Crystal	Symmetry	System	Method	Remark	Result
alpha-Al2O3	R-3c	Cl on O's site next to interstitial O, charge 0, spin 1/2, about C1 symmetry, nucleus: Al with 4 O at 1.77 to 1.85 Å and 1 Cl at 2.28 Å, 2.93 Å from the atom with the most spin	HSE	this charge is never the stable one; the isotropic part lacks core polarization	²⁷Al Fermi contact coupling A_iso -15.3 MHz; ²⁷Al dipolar hyperfine coupling b (A∥ = a_iso + 2b) 0.90 MHz
Ta5N6	P63/mcm	migration of the carbon interstitial, resting configuration: C substituting for N, displaced N atom pushed off its site, maximum-diffusivity direction within the (001) plane, P_CH4 = P_H2 = 1 bar, dilute solution assumed, no compound formed	PBEsol + harmonic transition-state theory on rescaled r2SCAN geometries and vibrations	not checked against measurements; the real crystal is probably full of vacancies, unlike this ideal one	log₁₀[Φ/(atoms m⁻¹ s⁻¹)] at 100 °C -81.9; log₁₀[Φ/(atoms m⁻¹ s⁻¹)] at 400 °C -32.7; log₁₀[Φ/(atoms m⁻¹ s⁻¹)] at 800 °C -9.7
amorphous ternary oxide containing indium and zinc in a mole ratio of 2 to 1	-	O atom (bonded to 3 In and 1 Zn; 3.24 Å from the defect) at interstitial H (charge -1; as a hydroxyl; nearest metals Zn at 2.5 Å, In at 2.6 Å, In at 2.6 Å, Zn at 2.7 Å and In at 2.9 Å)	LAK on r2SCAN geometries	such values missed their lab check; a learned potential made the glass; it may ionize in a larger cell; metals trap two of the electrons, and in HSE06 such forms are almost never as stable as charge +1; includes a lasting rearrangement of the glass	C_Q(¹⁷O) 1.68 MHz
tetragonal (P42/nmc) ZrO2 with Nd on 6.25% of the cation sites and compensating vacancies on 1.56% of the O sites	-	clamped to the polar phase's (111) plane at -2% biaxial strain, in its own lowest orientation, one quasi-random Zr30Nd2O63 cell	r²SCAN	not checked against measurements	shortest lattice parameter of the pseudocubic cell 5.104 angstrom; intermediate axis length of the pseudocubic unit cell 5.140 angstrom; longest pseudocubic axis 5.207 angstrom
the second transition state in the aqueous oxidation of the Si-Si bond of Si(SiH3)(OH)2-SiH3 (a cluster model of silicon) by H2O2	-	1 further explicit water, etchant at 1 mol/L, multistep oxidation; at this point: Si-O forms, Si-Si breaks, O-O breaks and H transfer	ωB97M-V/SMD//B3LYP-D4	-	Si-Si WBO (bond to leaving group) 0.69; central Si atomic charge (IAO) 1.20 e; leaving Si atom charge (IAO) 0.28 e
SiH2(NEt2)2 adsorbed on hydroxylated wurtzite ZnO(0001), with 5.6 bridging OH per nm²	-	non-dissociative adsorption, θ = 0.69 nm⁻²	rev-vdW-DF2//r2SCAN+rVV10	not checked against measurements; the slab has an unscreened polarization field; a bond of the surface opens	binding energy to the surface (negative if bound) -1.56 eV
B-Nb2O5	C2/c	Sn on Nb's site, in the growth that favours it most, with chemical potentials relative to the elements of -3.41 eV for Sn and -7.36 eV for Nb	r2SCAN with HSE06 band edges	not checked against measurements	formation energy E_f of the defect with charge +1 for a Fermi level at the top of the valence band 0.85 eV
the reaction Cu(Me-amd)* → Cu(CH3NC(CH3)NCH2)* + H* on Al-terminated θ-CuAl2(001) precovered with 2.2 Me-amd per nm²	-	1.83 nm² cell, Me-amd: N,N'-dimethylacetamidinate	r2SCAN+rVV10//rev-vdW-DF2	the same calculation in rev-vdW-DF2 missed its lab check on clean surfaces' barriers; the layer has a lower arrangement that the search missed; the surface itself rearranges; the layer rearranges into a higher form than its reference, and a lower one may exist; the clean surface was searched harder than the layer; the clean surface's cell may differ in width	change in transition-state energy from the clean surface, with both energies relative to the gas 1.54 eV
O(2×2)/Ru(0001) surface with hcp-site O at 1/4 ML coverage	-	N atom (bonded to 2 H and C, and to Ru of the surface) of intact adsorbed MeNH2, adsorbate coverage of 0.99 per nm²	RPBE ΔSCF on r2SCAN+rVV10 geometries	its lab check passed, but had no case like this	N 1s binding energy (referenced to the Fermi level, calibrated to one measured line) 399.80 eV
amorphous oxide with a metal composition of In:Ga:Zn = 2:1:2	-	O atom (neighbours Zn at 2.01 Å (which has 4 O), Ga at 2.17 Å (5 O), In at 2.18 Å (6 O), In at 2.27 Å (6 O)), sample 5, generated by quenching, no defect introduced, smeared by 1 eV, energy axis anchored to the peak position measured for ZnO	r2SCAN with a full core hole	not checked against measurements; a learned potential made the glass	O K-edge absorption cross section at the 1st of 3 peaks 1.13 Mb; O K-edge absorption cross section at the 2nd of 3 peaks 0.73 Mb; photoabsorption cross-section σ at the 3rd of 3 O K-edge peaks 0.30 Mb
additional titanium atom in the amorphous Al3O3N matrix	-	averaged over the lowest-energy site in each cell	PBEsol on r2SCAN geometries	not checked against measurements; a learned potential made the glass; charge or spin leaves the guest in some cells; an electronic state is unsure	E(2+/+) - E_VBM 2.48 eV
bare NiSi (010) substrate (Pnma axes, b < a, c)	-	C atom (bonded to H, 2 C and Zr; one of 5 alike) of intact adsorbed ZrCp(NMe2)3, adsorbate coverage of 0.44 per nm²	r2SCAN ΔSCF on r2SCAN+rVV10 geometries	not checked against measurements; the thin slab distorts; the surface is metastable, as it has a lower form; partly dissociated, with a bond stretched by over 18%	initial-state part of the C 1s shift (relative to C bonded to H, 2 C and Zr in gaseous ZrCp(NMe2)3, after adding the adsorbate-free surface's work function) 1.47 eV
amorphous oxide with a metal composition of In:Ga:Zn = 1:3:6	-	O atom (bonded to 1 In, 1 Ga and 1 Zn at 1.82 to 2.03 Å), pristine, quenched model 7	r2SCAN with semicore states	such values missed their lab check; a learned potential made the glass	C_Q(¹⁷O) 4.64 MHz
solid La(C12H19N2)3 (C12H19N2 has SMILES CC(C)N=C(C#CC1CC1)[N-]C(C)C)	-	molecular crystal, space group P-1, 2 formula units per primitive cell, hypothetical packing copied from the Ho analogue, an ordered model of a disordered crystal	rev-vdW-DF2	-	mean La-N bond length 2.524 angstrom; shortest nonbonded H...H distance between molecules 2.09 angstrom; nearest C–H distance between neighboring molecules 2.69 angstrom; shortest nonbonded C...C distance between molecules 3.48 angstrom
zinc-blende GaP	F-43m	Cr on Ga's site, charge 0, spin 3/2, about C3v symmetry, nucleus: Ga with 4 P at 2.35 to 2.36 Å, 3.96 Å from the atom with the most spin, mean of 3 alike	PBEsol on HSE06 geometries	the isotropic part lacks core polarization	Fermi contact term for ⁶⁹Ga 54.0 MHz; anisotropic part (A∥ − a_iso)/2 of the ⁶⁹Ga hyperfine interaction 2.05 MHz
clean (-111) face of HfO2 in the monoclinic phase	-	Zr atom (bonded to 4 N, and to 2 O of the surface) of intact adsorbed Zr(NMe2)4, adsorbate coverage of 0.76 per nm²	PBEsol ΔSCF on r2SCAN+rVV10 geometries	its lab check passed, but had no case like this; its calibration, in a metal, may not carry over; less sure for a transition metal in a compound	binding energy Eb of the zirconium 3d5/2 level with respect to the vacuum level of the surface without adsorbates (calibrated to one measured line) 185.49 eV
interstitial H near the interface of amorphous La2O3 on amorphous SiO2	-	4.2 Å into the amorphous SiO2 from interface 1, bonded to 1 O at charge +1, bonded to 1 Si at charge -1	HISS	one site in one model; not converged with the cell's size; its depth differs with its charge; the same calculation in HSE06 missed its lab check	disproportionation energy U_eff for 2 D^q → D^(q+1) + D^(q−1), q = 0 -2.34 eV
Ta at the coincidence interface of Ir(111) with Ta-terminated WC-type TaN(0001)	-	most stable site, one solute atom per 1.02 nm², matched at 16:13 surface cells, rotated by 13.9°, TaN strained by 2.7% and 2.7%	r²SCAN	an idealized interface, with no sites tried inside the TaN	shortest Ta-Ir distance from the solute 2.70 angstrom; Bader charge of solute Ta 1.75 e; Hirshfeld magnetic moment of the Ta solute 0.00 Bohr magnetons; Voronoi volume of the Ta solute 14.4 Å^3
α-cristobalite SiO2 (101) with silanol number αOH = 4.9 nm⁻² (single silanols)	-	O atom (in C10H28GeO2SbSi2; bonded to C and Ge; accepting an H bond from O; one of 2 alike) of the adsorbed product of the step O-Ge(OEt)3* + Sb(SiMe3)3 → O-Ge(OEt)2(Sb(SiMe3)2)* + SiMe3(OEt) (earlier: Ge(OEt)4 binds at O-H and loses OEt as EtOH), adsorbate coverage of 0.61 per nm²	PBEsol ΔSCF on r2SCAN+rVV10 geometries	its lab check passed, but had no case like this; the product may have lower forms; less sure, as electrons probably drifted into a level that the hole pulls down	binding energy Eb of the oxygen 1s level with respect to the vacuum level of the surface without adsorbates (calibrated to one measured line) 537.60 eV; O 1s chemical shift referenced to the substrate's own O 1s line -0.34 eV
V_O–N complex near the m-HfO2(001)/a-SiO2 interface	-	in the amorphous SiO2, 0.6 Å away from interface 1	HSE	one site in one model; not checked against measurements	passivation reaction energy (negative if exothermic) exchanging atoms with N2 molecules (Fermi level at mid-gap of monoclinic HfO2) 2.22 eV; passivation reaction energy (negative if exothermic) from NH3, releasing 3/2 H2 (Fermi level at mid-gap of monoclinic HfO2) 3.34 eV
water-phase oxidation of Si-H in the SiGe model cluster Si(GeH3)3-H by H2O2 with HF	-	microsolvated by 3 additional waters, 1 M etchant with its components preassociated, oxidation in a single step	PBE0-D3(BJ)/SMD//B3LYP-D4	this method missed its lab check	ΔG(separated reactants → reactant complex) at 25 °C 17.5 kJ/mol; G(TS) − G(separated reactants) at 25 °C for the step that forms Si–O and H–O, breaks Si–H and O–O and transfers 4 H 131.7 kJ/mol; ΔG of the product complex vs. separated reactants (25 °C) -384.8 kJ/mol
clean Mo(110) surface	-	band of the C-C stretch of CH3 bonded to C (2 modes per cell) at the reacting site after the step ZnEt2 → ZnEt* + Et*, supercell cross-section 1.1 nm²	GGA-PBEsol	the product may have lower forms	mean bond distance of the stretching bonds 1.517 angstrom
bare Co(0001) surface	-	ordered monolayer of the sulfonic acid C10H5F17O3S (R-SO3H → RSO3* + ½ H2, R = 1H,1H,2H,2H-perfluorodecyl), 3.17 × 10¹⁴ molecules/cm², 1 per cell	rev-vdW-DF2	this kind of calculation missed its lab check	film thickness from the topmost atom of the uncoated substrate to the topmost atom of the monolayer, ignoring hydrogen 14.2 angstrom
Mn substitution for Si at the (131) TB of C54 TiSi2	-	one impurity atom per 0.73 nm², a being the shortest cell edge and c the longest	RPBE	not checked against measurements	ΔW_sep per solute atom (Rice-Wang), solute at the most stable site of either fracture surface, negative for embrittlement -0.18 eV